First-principles data

Co-decorated Σ7(321)/[-111] STGB in bcc-W, substitutional solute on the W site, 5.32 atoms nm⁻² by DFT (r2SCAN) (remark: the solute changed the boundary's structure) → closest Co-W approach 2.37 angstrom, min. Co-Co interatomic distance, d_min 2.74 angstrom, Co solute Bader net charge -0.53 e, additional expansion perpendicular to the boundary plane vs. the clean boundary -0.38 angstrom